With DFT (r2SCAN), we obtain for HfTa₅Ni₆Al₆ (Cm) a density of states at the Fermi energy of 0.65 per eV per atom.